Computed values

Task: estimate the PET-MAD-S 1.6 (machine-learned potential) result for a Cd-on-Hg substitution (CdHg) in tetragonal Ag2HgGeTe4 [I-4] (1 out of 4).
Answer: substitution energy -0.73 eV